Al5PAs4 in Imm2 by r²SCAN → density 3.457 g/cm³, mean distance to the nearest neighbour 2.424 Å, lattice constant a 3.986 Å, lattice constant b 19.92 Å, lattice constant c 5.631 Å, mean distance from the Al site to its 4 nearest neighbours 2.440 Å